DFT results

intermetallic Rh2ZnGa (space group Fm-3m, #225)
functional: r2SCAN
reflectivity for light of wavelength 450 nm: 51 %
reflectivity for light of wavelength 550 nm: 50 %
reflectivity for light of wavelength 633 nm: 48 %
reflectivity for light of wavelength 650 nm: 49 %

SrMgVP2O8 (space group P-1, #2)
functional: r2SCAN+U
formation energy per atom: -2.9 eV/atom

LaY2Mg3Rh2Pt (space group Amm2)
functional: r2SCAN
plasma frequency ωp: 2.83 eV
r.m.s. Fermi speed: 3.36 ×10⁵ m/s
ρλ: 23.0 ×10⁻¹⁶ Ω m²
ωp,min: 2.46 eV
ωp,max: 3.43 eV
ρ0λ along the best axis: 15.5 ×10⁻¹⁶ Ω m²

Cs3Rb2PuO6 (cesium rubidium plutonium oxide) (space group C2/m, #12)
functional: r2SCAN+U
local magnetic moment on Pu: 1.31 μ_B

CsPbB3F12 (space group Cm, #8)
functional: r2SCAN
distance between the nearest boron and fluorine atoms: 1.36 Å
distance between the nearest lead and fluorine atoms: 2.52 Å
distance between the nearest cesium and fluorine atoms: 3.04 Å

intermetallic Sr2InGa3Al4 (space group P-4m2, #115)
functional: r2SCAN
L* (CIELAB colour): 81
a*: 2
b* (CIELAB color): -4
chroma C*: 5

WFeB4 (space group P-6m2)
functional: r2SCAN
L* (CIELAB colour): 75
a*: 2
b* (CIELAB color): 1
chroma C*: 3

Na2MoF6 (sodium molybdenum fluoride) (space group P42/mnm, #136)
functional: r2SCAN+U
formation energy per atom: -2.9 eV/atom